First-principles data

At the r²SCAN+rVV10 level, Sr2Hg (I4/mmm, No. 139) shows a magnetization M of 0.00 μB/atom.
According to r²SCAN, KNa2Tl2 (R-3m, No. 166) has a magnetization M of 0.00 μB/atom.
At the r²SCAN+rVV10 level, Sr2MgP2 (Cmc21, No. 36) shows a magnetization M of 0.00 μB/atom.
At the r²SCAN+rVV10 level, Cs2BiInBr6 (R-3) shows a magnetization M of 0.00 μB/atom.
According to r²SCAN, LiNiZnSb (F-43m, No. 216) has a magnetization M of 0.00 μB/atom.
According to r²SCAN, Nb2CN (I41/amd, No. 141) has a magnetization M of 0.00 μB/atom.
At the r²SCAN level, MgZnSi (F-43m, No. 216) shows a magnetization M of 0.00 μB/atom.
According to r²SCAN, MoPtAl (F-43m, No. 216) (remark: the magnetic order is undecided) has a magnetization M of 0.32 μB/atom.
According to r²SCAN, Ra2BaI3F3 (Cmme, No. 67) has a magnetization M of 0.00 μB/atom.
According to r²SCAN, LaAgF4 (P21/m, No. 11) has a magnetization M of 0.00 μB/atom.
According to r²SCAN+rVV10, CrB-type ScSi (Cmcm) has a magnetization M of 0.00 μB/atom.
At the r²SCAN level, YGaGe (I41md, No. 109) shows a magnetization M of 0.00 μB/atom.
According to r²SCAN+rVV10, selenium(IV) oxide (SeO2) (Pna21, No. 33) has a magnetization M of 0.00 μB/atom.
According to r²SCAN+rVV10, MgZn(OH)4 (P-3m1) has a magnetization M of 0.00 μB/atom.
According to r²SCAN+rVV10, RbGaAl2Te5 (Cm, No. 8) has a magnetization M of 0.00 μB/atom.
At the optB86b-vdW level, PbBi2Te2Se2 (R-3m) shows a magnetization M of 0.00 μB/atom.
At the r²SCAN level, lead chlorobromide (PbBrCl) (Pmn21, No. 31) shows a magnetization M of 0.00 μB/atom.
According to r²SCAN+rVV10, elpasolite Cs2NaLaBr6 (Fm-3m) has a magnetization M of 0.00 μB/atom.
According to r²SCAN+rVV10, CaPtH6 (F-43m, No. 216) has a magnetization M of 0.00 μB/atom.
According to r²SCAN, BeSi2O5 (P2/c, No. 13) has a magnetization M of 0.00 μB/atom.
According to r²SCAN+rVV10, vanadyl hydroxide (VO(OH)2) (Pmc21, No. 26) has a magnetization M of 0.00 μB/atom.
At the r²SCAN level, BaPt2O4 (Pnma) shows a magnetization M of 0.00 μB/atom.
According to r²SCAN+rVV10, actinium(III) oxide (Ac2O3) (P-3m1, No. 164) has a magnetization M of 0.00 μB/atom.
According to r²SCAN, Ba2As2O7 (C2) has a magnetization M of 0.00 μB/atom.